When the aqueous equilibrium [Y(HO2)2(H2O)5]⁺ ⇌ [Y(HO2)2(OH)(H2O)3] + H2O + H⁺ (ligand, in any protonation state: peroxide) is calculated with ωB97M-V/SMD//B3LYP-D4 with 12 explicit outer waters (remark: this method missed its lab check; the method's mean absolute error on like measurements is 1.6 log units), the pKa at 25 °C is 8.5 and the standard Gibbs energy of reaction at 25 °C is 48.3 kJ/mol.

When the acid dissociation [Ag(C2H3N3)(H2O)2]⁺(aq) ⇌ [Ag(C2H2N3)(H2O)](aq) + H2O + H⁺(aq) (ligand, in any protonation state: 1,2,4-triazole) is calculated with ωB97M-V/SMD//B3LYP-D4 with no outer waters and a literature proton hydration energy (remark: this method missed its lab check; the method's mean absolute error on like measurements is 4.1 log units), the pKa at 25 °C is 6.4 and the standard Gibbs energy of reaction at 25 °C is 36.7 kJ/mol.

We ran DLPNO-CCSD(T)/CBS//B3LYP-D4 plus ωB97M-V/SMD solvation with no outer waters and a literature proton hydration energy on the reaction [SbF3(OH)]⁻ + H2O ⇌ [SbF3(OH)2]²⁻ + H⁺ in aqueous solution (remark: the same calculation in ωB97M-V/SMD missed its lab check; the method's mean absolute error on like measurements is 4.4 log units) and found that its pKa at 25 °C is 22.4.

We ran PBE0-D3(BJ)/SMD//B3LYP-D4 with 12 explicit outer waters on the aqueous equilibrium [Mn(C3H4N2)(H2O)5]²⁺ ⇌ [Mn(C3H4N2)(OH)(H2O)4]⁺ + H⁺ (ligand, in any protonation state: pyrazole) (remark: the same calculation in ωB97M-V/SMD missed its lab check; the method's mean absolute error on like measurements is 2.2 log units) and found that its pKa at 25 °C is 7.9.

When the ionization equilibrium MoO2(C2H3O2)(OH)(H2O)2 ⇄ H⁺ + MoO3(C2H3O2)⁻ + 2 H2O in aqueous medium (ligand, in any protonation state: acetate) is calculated with ωB97M-V/SMD//B3LYP-D4 with no outer waters and a literature proton hydration energy (remark: this method missed its lab check; the method's mean absolute error on like measurements is 4.1 log units), the pKa at 25 °C is -2.7 and the standard Gibbs energy of reaction at 25 °C is -15.2 kJ/mol.

When the ionization of the monoanion [NbOCl(OH)3(H2O)]⁻ to the dianion [NbOCl(OH)4]²⁻ and H⁺ in aqueous media is calculated with ωB97M-V/SMD//B3LYP-D4 with no outer waters and a literature proton hydration energy (remark: this method missed its lab check; the method's mean absolute error on like measurements is 4.1 log units), the pKa at 25 °C is 8.5 and the standard Gibbs energy of reaction at 25 °C is 48.4 kJ/mol.

We ran PBE0-D3(BJ)/SMD//B3LYP-D4 with no outer waters and a literature proton hydration energy on the dissociation of [Ag(NH3)(H2O)3]⁺ into [Ag(NH3)(OH)], 2 H2O and H⁺ in aqueous solution (remark: the same calculation in ωB97M-V/SMD missed its lab check; the method's mean absolute error on like measurements is 4.1 log units) and found that its pKa at 25 °C is 8.7.

We ran ωB97M-V/SMD//B3LYP-D4 with 12 explicit outer waters on the acid–base equilibrium [V(H2O)6]²⁺ ⇌ H⁺ + [V(OH)(H2O)5]⁺ in aqueous medium (remark: this method missed its lab check; the method's mean absolute error on like measurements is 1.6 log units) and found that its pKa at 25 °C is 8.3 and its standard Gibbs energy of reaction at 25 °C is 47.7 kJ/mol.

We ran r²SCAN-D4/SMD//B3LYP-D4 with 12 explicit outer waters on the aqueous equilibrium [Ni(C6H6O7)(H2O)3] ⇌ [Ni(C6H5O7)(H2O)3]⁻ + H⁺ (ligand, in any protonation state: citrate) (remark: the same calculation in ωB97M-V/SMD missed its lab check; the method's mean absolute error on like measurements is 2.6 log units) and found that its pKa at 25 °C is 2.0.

When the acid–base equilibrium [TiO(C2H4O2)(H2O)4]²⁺ ⇌ H⁺ + [TiO(C2H3O2)(H2O)4]⁺ in aqueous medium (ligand, in any protonation state: acetate) is calculated with ωB97M-V/SMD//B3LYP-D4 with 12 explicit outer waters (remark: this method missed its lab check; the method's mean absolute error on like measurements is 1.6 log units), the pKa at 25 °C is -2.5 and the standard Gibbs energy of reaction at 25 °C is -14.0 kJ/mol.

When the acid–base equilibrium [Al(NO3)(H2O)5]²⁺ ⇌ H⁺ + [Al(NO3)(OH)(H2O)4]⁺ in aqueous medium (ligand, in any protonation state: nitrate) is calculated with PBE0-D3(BJ)/SMD//B3LYP-D4 with 12 explicit outer waters (remark: the same calculation in ωB97M-V/SMD missed its lab check; the method's mean absolute error on like measurements is 2.2 log units), the pKa at 25 °C is 4.1.

When the aqueous equilibrium [FeF(H2O)5]²⁺ ⇌ [FeF(OH)(H2O)4]⁺ + H⁺ is calculated with ωB97M-V/SMD//B3LYP-D4 with no outer waters and a literature proton hydration energy (remark: this method missed its lab check; the method's mean absolute error on like measurements is 4.1 log units), the pKa at 25 °C is -4.0 and the standard Gibbs energy of reaction at 25 °C is -22.9 kJ/mol.

We ran LC-ωPBE-D3(BJ)/SMD//B3LYP-D4 with no outer waters and a literature proton hydration energy on the acid dissociation [CuO(H2O)4]⁺(aq) ⇌ [Cu(OH)3(H2O)](aq) + H2O + H⁺(aq) (remark: the same calculation in ωB97M-V/SMD missed its lab check; the method's mean absolute error on like measurements is 4.1 log units) and found that its pKa at 25 °C is 3.3.

We ran ωB97M-V/SMD//B3LYP-D4 with 12 explicit outer waters plus a DLPNO-CCSD(T) correction found without them on [Au(NH3)(H2O)3]3+ = [Au(NH3)(OH)(H2O)2]2+ + H+ (aqueous) (remark: the same calculation in ωB97M-V/SMD missed its lab check; the method's mean absolute error on like measurements is 1.9 log units) and found that its pKa at 25 °C is -4.2.

We ran ωB97M-V/SMD//B3LYP-D4 with 12 explicit outer waters on the aqueous equilibrium [Cu(HO2)(H2O)4]⁺ ⇌ [Cu(HO2)(OH)(H2O)3] + H⁺ (ligand, in any protonation state: peroxide) (remark: this method missed its lab check; the method's mean absolute error on like measurements is 1.6 log units) and found that its pKa at 25 °C is 7.1 and its standard Gibbs energy of reaction at 25 °C is 40.4 kJ/mol.

We ran ωB97M-V/SMD//B3LYP-D4 with 12 explicit outer waters on the ionization of the monoanion [NbOF3(OH)(H2O)]⁻ to the dianion [NbOF3(OH)2]²⁻ and H⁺ in aqueous media (remark: this method missed its lab check; the method's mean absolute error on like measurements is 1.6 log units) and found that its pKa at 25 °C is 6.1 and its standard Gibbs energy of reaction at 25 °C is 34.7 kJ/mol.

When the ionization of the monoanion [TeOF(OH)4]⁻ to the dianion [TeO2F(OH)3]²⁻ and H⁺ in aqueous media is calculated with ωB97M-V/SMD//B3LYP-D4 with 12 explicit outer waters plus a DLPNO-CCSD(T) correction found without them (remark: the same calculation in ωB97M-V/SMD missed its lab check; the method's mean absolute error on like measurements is 1.9 log units), the pKa at 25 °C is 8.2.

We ran ωB97M-V/C-PCM//B3LYP-D4 with no outer waters and a literature proton hydration energy on the dissociation C9H7NO ⇌ C9H6NO⁻ + H⁺ in water (ligand, in any protonation state: 8-hydroxyquinolinate) (remark: the same calculation in ωB97M-V/SMD missed its lab check) and found that its pKa at 25 °C is 16.6.

We ran ωB97M-V/SMD//B3LYP-D4 with 12 explicit outer waters on the aqueous equilibrium [Zr(C2O4)(OH)2(H2O)3] ⇌ [Zr(C2O4)(OH)3(H2O)]⁻ + H2O + H⁺ (ligand, in any protonation state: oxalate) (remark: this method missed its lab check; the method's mean absolute error on like measurements is 1.6 log units) and found that its pKa at 25 °C is 6.0 and its standard Gibbs energy of reaction at 25 °C is 34.2 kJ/mol.

We ran ωB97M-V/SMD//B3LYP-D4 with 12 explicit outer waters on the aqueous acid–base equilibrium [Fe(C6H5O7)(H2O)3] ⇌ H⁺ + [Fe(C6H5O7)(OH)(H2O)2]⁻ (ligand, in any protonation state: citrate) (remark: this method missed its lab check; the method's mean absolute error on like measurements is 1.6 log units) and found that its pKa at 25 °C is 3.1 and its standard Gibbs energy of reaction at 25 °C is 17.9 kJ/mol.

We ran ωB97M-V/C-PCM//B3LYP-D4 with no outer waters and a literature proton hydration energy on the ionization of the monoanion [SeO2(OH)]⁻ to the dianion [SeO3]²⁻ and H⁺ in aqueous media (remark: the same calculation in ωB97M-V/SMD missed its lab check) and found that its pKa at 25 °C is 19.6.

When [Cu(H2O)6]3+ = [Cu(OH)(H2O)5]2+ + H+ (aqueous) is calculated with ωB97M-V/SMD//B3LYP-D4 with no outer waters and a literature proton hydration energy (remark: this method missed its lab check; the method's mean absolute error on like measurements is 4.1 log units; a ligand is largely a radical, so the oxidation state is only formal), the pKa at 25 °C is -16.6 and the standard Gibbs energy of reaction at 25 °C is -95.0 kJ/mol.

When the aqueous equilibrium [VO2F(OH)]⁻ ⇌ [VO3F]²⁻ + H⁺ is calculated with LC-ωPBE-D3(BJ)/SMD//B3LYP-D4 with no outer waters and a literature proton hydration energy (remark: the same calculation in ωB97M-V/SMD missed its lab check; the method's mean absolute error on like measurements is 4.1 log units), the pKa at 25 °C is 15.4.

When the reaction [Ge(C2H4NO2)(OH)4]⁻ + H2O ⇌ [Ge(C2H4NO2)(OH)5]²⁻ + H⁺ in aqueous solution (ligand, in any protonation state: glycinate) is calculated with r²SCAN-D4/SMD//B3LYP-D4 with 12 explicit outer waters (remark: the same calculation in ωB97M-V/SMD missed its lab check; the method's mean absolute error on like measurements is 2.6 log units), the pKa at 25 °C is 13.9.